DFT results

* zinc impurity on the gallium site at the ErAs(001)-on-GaAs(001) interface, arsenic-terminated, 1.56 × 10¹⁴ atoms per square centimeter: r2SCAN (remark: an idealized interface; this method failed its lab check on Si and Ge) impurity segregation energy (interface minus bulk GaAs) -0.06 eV